Simulation summary

alpha-GeTe (space group R3m) | rev-vdW-DF2 | C33: 41.0 GPa | C44: 30.6 GPa | C66: 37.0 GPa